First-principles data

When tetragonal Re2AlSi2 (I4/mmm) is calculated with vdW-DF-cx, the magnetization M is 0.00 μB/atom.